First-principles data

When the gas-phase reaction MoF5(NHMe) → MoF5 + NHMe is calculated with PBE0-D3(BJ), the length of the Mo-N bond to the dissociating ligand before dissociation is 1.912 Å, the total Mayer-Wiberg bond order to the leaving ligand is 1.17, the relaxed force constant of the breaking bond is 374 N/m, the q_Bader(LG), reactant (LG = leaving group) is -0.15 e and the vertical bond dissociation energy, electronic energy only is 314 kJ/mol. We ran PBE0-D3(BJ) on the gas-phase reaction MoCl5(hmds) → MoCl5 + hmds (hmds: bis(trimethylsilyl)amido) and found that its length of the Mo-N bond to the dissociating ligand before dissociation is 1.861 Å, its total Mayer-Wiberg bond order to the leaving ligand is 1.38, its relaxed force constant of the breaking bond is 375 N/m, its q_Bader(LG), reactant (LG = leaving group) is 0.01 e and its vertical bond dissociation energy, electronic energy only is 380 kJ/mol. When the gas-phase reaction MoF5(NH2) → MoF5 + NH2 is calculated with PBE0-D3(BJ), the length of the Mo-N bond to the dissociating ligand before dissociation is 1.913 Å, the total Mayer-Wiberg bond order to the leaving ligand is 1.18, the relaxed force constant of the breaking bond is 394 N/m, the q_Bader(LG), reactant (LG = leaving group) is -0.23 e and the vertical bond dissociation energy, electronic energy only is 324 kJ/mol. When the gas-phase reaction MoO2(NMe2)2 → MoO2(NMe2) + NMe2 is calculated with PBE0-D3(BJ), the length of the Mo-N bond to the dissociating ligand before dissociation is 1.933 Å, the total Mayer-Wiberg bond order to the leaving ligand is 0.91, the relaxed force constant of the breaking bond is 378 N/m, the q_Bader(LG), reactant (LG = leaving group) is -0.38 e and the vertical bond dissociation energy, electronic energy only is 353 kJ/mol. When the gas-phase reaction Mo(NEt2)6 → Mo(NEt2)5 + NEt2 is calculated with PBE0-D3(BJ) (remark: a species has a lower, rearranged form), the length of the Mo-N bond to the dissociating ligand before dissociation is 2.051 Å, the total Mayer-Wiberg bond order to the leaving ligand is 0.84, the relaxed force constant of the breaking bond is 221 N/m, the q_Bader(LG), reactant (LG = leaving group) is -0.41 e and the vertical bond dissociation energy, electronic energy only is 237 kJ/mol. We ran PBE0-D3(BJ) on the gas-phase reaction Mo(MeCp)(CO)2(NO) → Mo(MeCp)(CO)2 + NO and found that its length of the Mo-N bond to the dissociating ligand before dissociation is 1.800 Å, its total Mayer-Wiberg bond order to the leaving ligand is 1.51, its relaxed force constant of the breaking bond is 521 N/m, its q_Bader(LG), reactant (LG = leaving group) is -0.49 e and its vertical bond dissociation energy, electronic energy only is 363 kJ/mol. When the gas-phase reaction Mo(NtBu)2(NMe2)2 → Mo(NtBu)2(NMe2) + NMe2 is calculated with PBE0-D3(BJ), the length of the Mo-N bond to the dissociating ligand before dissociation is 1.960 Å, the total Mayer-Wiberg bond order to the leaving ligand is 0.86, the relaxed force constant of the breaking bond is 337 N/m, the q_Bader(LG), reactant (LG = leaving group) is -0.46 e and the vertical bond dissociation energy, electronic energy only is 332 kJ/mol.